First-principles data

| Crystal | Symmetry | Theory | Result |
|---|---|---|---|
| monoclinic Zn$_2$Rh$_3$Zr$_2$ | #12 | r2SCAN | principal component of the electric field gradient at the zirconium site 7.00 ×10²¹ V/m²; Zr quadrupolar asymmetry parameter η$_Q$ 0.20; size of the Zr NMR quadrupolar coupling C$_Q$ 29.8 MHz; highest NQR transition frequency for Zr 8.87 MHz; principal component of the electric field gradient at the zinc site -5.70 ×10²¹ V/m²; Zn quadrupolar asymmetry parameter η$_Q$ 0.49 |
| monoclinic SrSbS$_2$I | #11 | r²SCAN+rVV10 | principal component of the electric field gradient at the strontium site 4.85 ×10²¹ V/m²; Sr quadrupolar asymmetry parameter η$_Q$ 0.41; size of the Sr NMR quadrupolar coupling C$_Q$ 35.7 MHz; highest NQR transition frequency for Sr 5.87 MHz; principal component of the electric field gradient at the antimony site -27.9 ×10²¹ V/m²; Sb quadrupolar asymmetry parameter η$_Q$ 0.84 |
| monoclinic Al$_5$Zn$_2$Hf$_4$ | #10 | r2SCAN | principal component of the electric field gradient at the zinc site 2.58 ×10²¹ V/m²; Zn quadrupolar asymmetry parameter η$_Q$ 0.55; size of the Zn NMR quadrupolar coupling C$_Q$ 7.61 MHz; highest NQR transition frequency for Zn 2.17 MHz |
| monoclinic VCs$_2$Br$_4$F$_2$ | #12 | r²SCAN+U+rVV10 | principal component of the electric field gradient at the cesium site 4.77 ×10²¹ V/m²; Cs quadrupolar asymmetry parameter η$_Q$ 0.58; size of the Cs NMR quadrupolar coupling C$_Q$ 0.396 MHz; highest NQR transition frequency for Cs 0.082 MHz; principal component of the electric field gradient at the vanadium site -1.51 ×10²¹ V/m²; V quadrupolar asymmetry parameter η$_Q$ 0.01 |
| orthorhombic In$_2$RhEu | #63 | r2SCAN | principal component of the electric field gradient at the europium site 9.51 ×10²¹ V/m²; Eu quadrupolar asymmetry parameter η$_Q$ 0.78; size of the Eu NMR quadrupolar coupling C$_Q$ 208 MHz; highest NQR transition frequency for Eu 56.9 MHz; principal component of the electric field gradient at the rhodium site 7.94 ×10²¹ V/m²; Rh quadrupolar asymmetry parameter η$_Q$ 0.14 |
| cubic Fe$_4$PaP$_{12}$ | #204 | r2SCAN | principal component of the electric field gradient at the iron site 1.88 ×10²¹ V/m²; Fe quadrupolar asymmetry parameter η$_Q$ 0.27; principal component of the electric field gradient at the phosphorus site -6.13 ×10²¹ V/m²; P quadrupolar asymmetry parameter η$_Q$ 0.44 |
| TlHPO3 | P21/c | r2SCAN | principal component of the electric field gradient at the phosphorus site 3.75 ×10²¹ V/m²; P quadrupolar asymmetry parameter η$_Q$ 0.27 |
| tetragonal Al$_3$RhLa | #107 | r2SCAN | principal component of the electric field gradient at the lanthanum site 9.04 ×10²¹ V/m²; La quadrupolar asymmetry parameter η$_Q$ 0.00; size of the La NMR quadrupolar coupling C$_Q$ 45.0 MHz; highest NQR transition frequency for La 9.65 MHz |
| MgFe4Sn6 | I-42m | r2SCAN | principal component of the electric field gradient at the magnesium site 0.19 ×10²¹ V/m²; Mg quadrupolar asymmetry parameter η$_Q$ 0.89; size of the Mg NMR quadrupolar coupling C$_Q$ 0.928 MHz; highest NQR transition frequency for Mg 0.250 MHz; principal component of the electric field gradient at the iron site -2.03 ×10²¹ V/m²; Fe quadrupolar asymmetry parameter η$_Q$ 0.85 |
| monoclinic In$_2$ZnCu$_2$S$_5$ | #8 | r2SCAN | principal component of the electric field gradient at the zinc site 2.61 ×10²¹ V/m²; Zn quadrupolar asymmetry parameter η$_Q$ 0.95; size of the Zn NMR quadrupolar coupling C$_Q$ 7.69 MHz; highest NQR transition frequency for Zn 2.05 MHz |
| monoclinic W$_8$VNb$_2$ | #12 | r2SCAN | principal component of the electric field gradient at the niobium site 2.54 ×10²¹ V/m²; Nb quadrupolar asymmetry parameter η$_Q$ 0.71; size of the Nb NMR quadrupolar coupling C$_Q$ 19.7 MHz; highest NQR transition frequency for Nb 3.14 MHz; principal component of the electric field gradient at the vanadium site -0.47 ×10²¹ V/m²; V quadrupolar asymmetry parameter η$_Q$ 0.04 |
| CaN2 | C2/c | r2SCAN | principal component of the electric field gradient at the calcium site 2.15 ×10²¹ V/m²; Ca quadrupolar asymmetry parameter η$_Q$ 0.33; size of the Ca NMR quadrupolar coupling C$_Q$ 2.12 MHz; highest NQR transition frequency for Ca 0.449 MHz; principal component of the electric field gradient at the nitrogen site 0.89 ×10²¹ V/m²; N quadrupolar asymmetry parameter η$_Q$ 0.26 |